Computed values

Crystal  Case  Method  Remark  Thermochemical threshold at 0 K [eV]
gas-phase dissociative electron attachment e⁻ + HiPr-amd → (CH3)2CHNC(CH3)NH + iPr⁻  parent molecule: N,N'-diisopropylacetamidine  ωB97M-V//ωB97X-D3(BJ)  not checked against measurements  3.69
gas-phase dissociative ionization e⁻ + Ni(CO)3(NCMe) → Ni(CO)2(NCMe) + CO⁺ + 2 e⁻  NCMe: acetonitrile  PBE0-D3(BJ)//ωB97X-D3(BJ)  not checked against measurements  15.03
the gas-phase dissociative ionization e⁻ + InCl2(OH2) → InCl2⁺ + H2O + 2 e⁻  -  ωB97M-V//ωB97X-D3(BJ)  not checked against measurements  8.73
gas-phase dissociative ionization e⁻ + Cu(acac)(N2) → Cu(acac) + N2⁺ + 2 e⁻  acac: acetylacetonato  B2GP-PLYP-D3(BJ)//ωB97X-D3(BJ)  not checked against measurements  16.41